Simulation summary

When AgHfGe2(101) (space group P4/nmm, No. 129) (film thickness 10.7 Å) is calculated with r2SCAN, the electron work function is 4.9 eV.
We ran PBEsol on a (010)-oriented slab of Ni3Co2As2 (thickness ≈ 11 Å, indices referred to the ordered cell, Mn substituted for the outermost Co) and found that its electron work function is 4.0 eV.
When a neutral Ga antisite on the Se site (Ga_Se) (site 3 of 4) in a sheet of ordered In0.875Ga0.125Se (cell size N_atoms = 32) is calculated with HSE06 (remark: doubtful), the electron work function is 5.4 eV.
We ran PBEsol on SnCu8(110) (space group I4/mmm, No. 139) (film thickness 11.0 Å) and found that its electron work function is 4.6 eV.
When AlInMg(100) (space group P4/nmm, No. 129) (film thickness 6.2 Å) is calculated with r²SCAN+rVV10 (remark: doubtful), the electron work function is 4.0 eV.
When SnTaSe2(11-20) (space group P63/mmc, No. 194) (film thickness 5.1 Å) is calculated with PBEsol, the electron work function is 4.6 eV.
When tungsten digermanide(001) (space group Pnma, No. 62) (film thickness 17.1 Å) is calculated with r2SCAN, the electron work function is 4.1 eV.
When Ir2Si(001) (space group Pnma, No. 62) (film thickness 3.8 Å) is calculated with r²SCAN+SOC, the electron work function is 4.8 eV.
We ran PBEsol on Y4CTe2(001) (space group C2/m, No. 12) (film thickness 7.3 Å) and found that its electron work function is 2.9 eV.
We ran r2SCAN on ordered CoGa0.8Al0.2(110) (space group P4/mmm, No. 123) (film thickness 8.0 Å) and found that its electron work function is 4.9 eV.
When a (10-10) film of HfRhAs (about 11 Å thick (on the ordered crystal's own axes), with Cr for the outermost Hf) is calculated with HSE06, the electron work function is 4.4 eV.
When Zn9Ni2Hf3(010) (space group Immm, No. 71) (film thickness 9.1 Å) is calculated with r2SCAN, the electron work function is 4.5 eV.
We ran r2SCAN on ordered PdTe0.5SeS0.5(100) (space group P21, No. 4) (film thickness 18.3 Å) and found that its electron work function is 4.5 eV.
We ran HISS on Zn2AgLa(001) (space group Pnma, No. 62) (film thickness 15.3 Å) and found that its electron work function is 2.8 eV.
When AgPdLa2Ge2(11-20) (space group P-6m2, No. 187) (film thickness 11.0 Å) is calculated with r²SCAN+D3(BJ)+SOC, the electron work function is 3.8 eV.
We ran PBEsol on a (100)-oriented slab of AlGa2MgCa (thickness ~11 Å, In replacing the outermost Al atoms) and found that its electron work function is 4.0 eV.